With sX-LDA, we obtain for Na2LiSc6Nb3N12 (Fmm2, No. 42) a calculated energy gap of 1.6 eV.
Calculations on nitrogen on the sulfur site (site 6 of 8) in Mo2VReS8 (Cm, No. 8) (1-in-16 replacement) with r²SCAN+rVV10 yield a near-Fermi-level density of states (DOS, window half-width ≈ 0.4 eV) of 0.286 states/eV per atom.